First-principles data

r²SCAN run on wurtzite BeO (space group P63mc), Si on Be's site, neutral finished: Si off-centering distance d_off = 0.39 Å
r²SCAN run on cubic GaAs, Si_As center, charge -1 finished: Si off-centering distance d_off = 0.00 Å
r²SCAN run on alpha-Al2O3 (space group R-3c), Si on Al's site, charge -1 finished: Si off-centering distance d_off = 0.32 Å
r²SCAN run on cubic BAs (space group F-43m), Si_As center, charge -1 finished: Si off-centering distance d_off = 0.00 Å